trigonal Na2SnSTe2 [#156] by PET-OMAD-S (machine-learned potential) -> elastic constant C11 41.73 GPa, elastic constant C12 33.85 GPa, elastic constant C13 21.01 GPa, elastic constant C33 52.21 GPa, elastic constant C44 18.85 GPa
AuInPd [R-3m] by DFT-PBEsol (remark: doubtful: the cell is unstable against strain in DFT) -> elastic constant C11 102.4 GPa, elastic constant C12 163.6 GPa, elastic constant C13 97.52 GPa, elastic constant C33 157.6 GPa, elastic constant C44 -34.56 GPa
Ti3Rh [Pm-3m] by PET-OMat-S (machine-learned potential) (remark: doubtful: the cell is unstable against strain in DFT) -> elastic constant C11 129.5 GPa, elastic constant C12 161.4 GPa, elastic constant C44 -30.02 GPa
tetragonal Ca2OTe [#129] by MACE-MPA-0 (machine-learned potential) -> elastic constant C11 65.36 GPa, elastic constant C12 90.89 GPa, elastic constant C13 9.46 GPa, elastic constant C33 77.40 GPa, elastic constant C44 15.09 GPa